Computed values

Q: What does GGA-PBEsol give for the (101) Ti4CoBi2 surface (space group I4/mcm) (6.5 Å film)?
A: The mean nearest-neighbour distance is 2.472 Å, the height difference between the highest and lowest nuclei in the film is 5.721 Å and the smallest interatomic separation is 2.181 Å.

Q: What does GGA-PBEsol give for the (110) CoPt5 surface (space group P4/mmm) (7.7 Å film)?
A: The mean nearest-neighbour distance is 2.615 Å, the height difference between the highest and lowest nuclei in the film is 5.771 Å and the smallest interatomic separation is 2.496 Å.

Task: estimate the r²SCAN result for the (001) Y4PdNi surface (space group C2/c) (7.7 Å film).
Answer: mean nearest-neighbour distance 2.754 Å, height difference between the highest and lowest nuclei in the film 5.941 Å and smallest interatomic separation 2.642 Å

Task: estimate the r²SCAN result for the (100) surface of TaNbPd (space group P4/nmm) (6.5 Å film).
Answer: mean nearest-neighbour distance 2.679 Å, height difference between the highest and lowest nuclei in the film 4.886 Å and smallest interatomic separation 2.641 Å